Computed values

monoclinic ZrO2, Zr-site Ir (Ir_Zr), charge +1, spin 1, about C1 symmetry, nucleus: Zr with 7 O at 2.04 to 2.39 Å, 3.37 Å from the atom with the most spin; HSE06 (remark: hardly checked against measurements for such a metal; the ground state is unsure; the isotropic part is numerically unsure by about 3 MHz; the isotropic part lacks core polarization); isotropic ⁹¹Zr HFCC -8.49 MHz